hexagonal osmium in P6₃/mmc, no. 194, substitutional nickel impurity by r2SCAN => Bader charge on Ni 0.14 e, μ(Ni) 0 μB, defect relaxation volume -2.6 Å3, minimum Ni-Os distance 2.67 Å